monoclinic InClBr2 in C2, monoclinic, free-standing 2D crystal, 1 layer; PET-OMAD-S+D3(BJ) (machine-learned potential); cleavage energy 0.3 J/m2
tetragonal ScPt5P in P4/mmm, tetragonal; r²SCAN; electronic density of states near the Fermi level (within about 0.4 eV) 0.214 states/eV per atom
ZrFe4Si2 in P42/mnm, (001) surface, 7.3 Å film; HSE; net spin moment 1.6 Bohr magnetons per atom
tetragonal La2Pd3AuP4 in P-4m2, tetragonal, neutral P on the Au site (PAu), 40-atom cell, from the pure elements; rev-vdW-DF2 (remark: doubtful: it includes the strain energy of another functional's geometry); energy of formation 1.0 eV
monoclinic ZnTiNb2O8 in P2, monoclinic, neutral Nb vacancy (VNb) (4-fold site), 24-atom cell; WC; total magnetic moment per cell 5 μ_B; highest spin moment of any atom 0.999 μ_B
orthorhombic InGaAs2 in Pmm2, orthorhombic, P at the As position (PAs) (next to 3 Ga and 1 In), 1 in 12; HSE12s; computed largest eigenvalue gap in the neighborhood of the Fermi level 0.792 eV; computed HOMO-LUMO gap 0.792 eV [measured: undoped Ga0.5In0.5As (alloy, F-43m): band gap = 0.75 eV]
monoclinic La3Ni7Cu2 in C2/m, monoclinic, (100) surface plane, 12.3 Å film; DFT-LDA (remark: doubtful: it includes the strain energy of another functional's geometry); surface energy σ 1.7 J/m2
monoclinic Ba2CaUO6 in P21/c, monoclinic, (010) surface plane, 6.1 Å film; DFT-LDA; EA 3.5 eV
tetragonal La2YNi in P4mm, tetragonal, Fe at the Ni position (FeNi), 1 in 8; HSE; electronic density of states near the Fermi level (within about 0.4 eV) 0.953 states/eV per atom
monoclinic silver sulfite in P21/c, monoclinic, (001) surface plane, 4.7 Å film; HSE; mean nearest-neighbour distance 1.735 angstrom; extent of the slab's atomic coordinates along the surface normal 4.325 angstrom; smallest interatomic separation 1.471 angstrom
CoNi in P-6m2, (11-20) surface, 3.7 Å film; PBEsol+DMFT; maximum dynamically screened moment of a d shell in the paramagnetic state 1.680 μ_B; largest instantaneous d-electron local moment 1.898 μ_B
orthorhombic In7AlP4As4 in Cmm2, orthorhombic; r²SCAN; cell parameter a 8.404 angstrom; b-axis length 8.419 angstrom; c 11.90 angstrom
AlGa4P2As3 in Cm; mBEEF; hole effective mass m_h* harmonically averaged over directions 0.207 m₀
Y9Al3SO2 in P-3m1; r²SCAN; computed bandgap energy 0.0 eV
CaIrSn in P4/nmm, (100) surface, 4.4 Å film; WC (remark: doubtful: it includes the strain energy of another functional's geometry); surface energy σ 1.0 J/m2
cubic InSnBi in F-43m, cubic; SG4; electronic density of states near the Fermi level (within about 0.4 eV) 0.413 states/eV per atom